[r2SCAN] O-deficient site (V_O) with 2 Cl added, close to the a-Al2O3/a-InGaZnO4 interface, at a depth of 0.6 Å in amorphous Al2O3 from interface 1 (remark: one site in one model; a lower structure may be missing; its depth differs with its charge; not checked against measurements): binding energy (positive if bound) relative to 2 free Cl atoms (charge +2 before and after) = 1.02 eV, binding energy (positive if bound) relative to 2 free Cl atoms (Fermi level at the VBM of amorphous InGaZnO4) = 1.02 eV